DFT results

With r2SCAN, we obtain for Ar4CsKTe [P-6m2] a magnetization M of 0.00 Bohr magnetons per atom.

Calculations on Nd5Sb3 [P63/mcm] with PBE (remark: 4f moments left out) yield a magnetization M of 0.00 Bohr magnetons per atom.